First-principles data

DFT (r2SCAN) gives MnFeZn₄ (P4/mmm) (+0.8% [100] uniaxial strain) (remark: without LO-TO splitting) a highest zone-center phonon of 237 cm-1.
DFT (r2SCAN) predicts that SrLa₂Se₂F₄ (I4/mmm) (remark: without LO-TO splitting) has a highest zone-center phonon of 371 cm-1.